Compound  Symmetry  Method  V/N [Å³/atom]
La2Sc2BiSb  I4mm  PET-OMat-S (machine-learned potential)  29.6
Ca₂PdCuAl₄  Amm2, orthorhombic  r²SCAN  19.5